Calculated properties

1. scandium indium tin carbide Sc₆InSnC₂ in Fm3̄m: PET-OMAD-S (machine-learned potential) B_0 102 GPa